Calculated properties

Compound	Symmetry	Case	Theory	Energy relative to the unstrained cell [meV/atom]	Shear stress [GPa]
γ-Si3N4	Fd-3m	+3.6% shear strain between [001] and [110]	r²SCAN+D3(BJ)	12.06	13.12